[scalar-relativistic PBE0] an isolated pair of neutral H and Ni atoms, lowest electronic state found, classical scattering by the repulsive part of the potential, by centre-of-mass energy (remark: not checked against measurements): transport cross section at 100 eV = 0.714 Å², transport cross section at 300 eV = 0.341 Å², transport cross section at 1000 eV = 0.124 Å², transport cross section at 3000 eV = 0.0368 Å²
[scalar-relativistic CCSD(T)] isolated system of one neutral boron atom and one neutral sodium atom, lowest electronic state found, classical scattering by the repulsive part of the potential, by centre-of-mass energy (remark: not checked against measurements): transport cross section at 100 eV = 1.43 Å², transport cross section at 300 eV = 0.722 Å², transport cross section at 1000 eV = 0.273 Å², transport cross section at 3000 eV = 0.0877 Å²
[scalar-relativistic LDA] isolated system of one neutral silver atom and one neutral iridium atom, lowest electronic state found, classical scattering by the repulsive part of the potential, by centre-of-mass energy (remark: not checked against measurements): transport cross section at 100 eV = 5.22 Å², transport cross section at 300 eV = 3.46 Å², transport cross section at 1000 eV = 2.04 Å², transport cross section at 3000 eV = 1.16 Å²
[scalar-relativistic r2SCAN] isolated system of one neutral vanadium atom and one neutral thallium atom, lowest electronic state found, classical scattering by the repulsive part of the potential, by centre-of-mass energy (remark: not checked against measurements): transport cross section at 100 eV = 4.80 Å², transport cross section at 300 eV = 2.95 Å², transport cross section at 1000 eV = 1.62 Å², transport cross section at 3000 eV = 0.874 Å²